At the r2SCAN+rVV10 level, Ba2SnP2 (P2_1/c, No. 14) shows a 5p orbital population per Ba atom (occupied states) of 6.0, a VBM-referenced center of mass of the occupied Ba 5p partial DOS of -13.24 eV, a 5s orbital population per Sn atom (occupied states) of 1.4, a VBM-referenced center of mass of the occupied Sn 5s partial DOS of -7.48 eV, a 5p orbital population per Sn atom (occupied states) of 2.7 and a 3p orbital population per P atom (occupied states) of 4.5.